Crystal; Space group; Theory; Mean first-shell distance at the Cr site [angstrom]
Cr3Ru3P2 (chromium ruthenium phosphide); Pm; PBEsol; 2.602